crystal; symmetry; theory; remark; energy of mixing from NbIr3Al2 and NbIr3Si2 in the P4/mmm structure [meV/atom]
Al3 Ir6 Nb2 Si1; I4mm, no. 107; GAM; doubtful; -29.78